Calculated properties

With HSE, we obtain for the point defect Pd(Al) in AlN (charge +2, spin 1/2, about Cs symmetry, nucleus: Al with 4 N at 1.86 to 1.94 Å, 3.14 Å from the atom with the most spin, mean of 4 alike) a ²⁷Al quadrupolar coupling constant of 7.69 MHz, a quadrupole asymmetry parameter of 0.48, an integrated spin magnetization in the atom's Voronoi volume of 0.000 electrons, an integrated s spin density inside the atomic PAW sphere of -0.001 electrons, a p-projected spin magnetization within the atom's PAW sphere of -0.002 electrons and a d-orbital spin population in the atom's PAW sphere of 0.001 electrons.